Simulation summary

Crystal & Symmetry & System & Functional & Remark & Result \\
\hline
ZrPbO4 & I41/a & - & PBEsol & - & formation enthalpy -2.16 eV per atom \\
Rh2ZnSi & P4/mmm & - & SCAN & - & formation enthalpy -0.75 eV per atom \\
V$_6$ZnSb & Pm$\bar{3}$ & - & r²SCAN & - & DOS near E$_F$ (about ±0.2 eV) 1.587 states/eV per atom \\
Ag$_2$HgSnS$_2$TeSe & P1 & - & r²SCAN & - & largest normal-mode wavenumber at the simulation cell's Brillouin-zone center 322.9 1/cm; mixing energy relative to Ag$_2$HgSnS$_2$Se$_2$ and Ag$_2$HgSnS$_2$Te$_2$ in the C2 structure 2.142 meV/atom \\
CdHgTe2 & R3m & - & r²SCAN & - & lowest optical-branch frequency at the BZ center (negative for an imaginary mode) 18.22 1/cm \\
Ta3Mn & Cmmm & - & HSE06 & - & DOS near E$_F$ (about ±0.2 eV) 0.572 states/eV per atom; average band velocity magnitude at E$_F$ 6.332 10⁵ m/s \\
GaSc$_2$Al$_2$N$_5$ & C2 & - & HSE06 & - & formation enthalpy -1.34 eV per atom \\
Zr$_2$RuHg & P4/mmm & - & PET-OMat-S (machine-learned potential) & - & formation enthalpy -0.37 eV per atom \\
Al3P2As & P-4m2 & - & SCAN+rVV10 & - & volume per atom 21.1 A^3/atom \\
SrCaNCl & P-3m1 & - & LDA & - & formation enthalpy -2.03 eV per atom \\
Sr2AgCd & Amm2 & - & PET-OMAD-S (machine-learned potential) & - & lowest optical-branch frequency at the BZ center (negative for an imaginary mode) 72.54 1/cm \\
Zn$_2$PbO$_4$ & Cmmm & - & PBEsol+D3(BJ) & doubtful: it includes the strain energy of another functional's geometry & formation enthalpy -1.22 eV per atom \\
Y$_2$PdCd & P4/mmm & - & r²SCAN & - & mass density 6.942 g cm⁻³; average nearest-neighbour interatomic distance 3.087 Å; a-axis lattice constant 3.566 Å; unit-cell edge length c 7.461 Å; ⟨d$_{NN}$⟩ (Cd site, 8-fold coordination) 3.245 Å \\
InAl$_4$P$_5$ & I$\bar{4}$m2 & - & HSE06 & - & computed E$_g$ 2.21 eV \\
TiNbRh$_2$Pt$_2$Zn$_2$ & C222 & - & PBEsol & without LO-TO splitting & ω$_{max}$(Γ) 278 1/cm \\
NiAs-type TiAs & P6$_3$/mmc & [11$\bar{2}$0], [1$\bar{1}$00] shear strain component = +1.5% & HSE12s & - & DOS near E$_F$ (about ±0.2 eV) 0.581 states/eV per atom; average band velocity magnitude at E$_F$ 3.154 10⁵ m/s \\